Calculations on In2Sn (C2/m) with DFT (LDA) yield a cell volume per atom of 25 Å3/atom.